DFT results

At the r2SCAN level, CFe2La2Sn2 (No. 12) shows a largest sphere-integrated spin magnetisation of 2.20 Bohr magnetons.
At the r2SCAN+rVV10 level, C11H17NO (No. 5) shows an electron occupation of the 2p subshell per nitrogen atom of 3.3 and a barycentre of the filled part of the N 2p band referenced to the valence band edge Ev of -3.84 eV.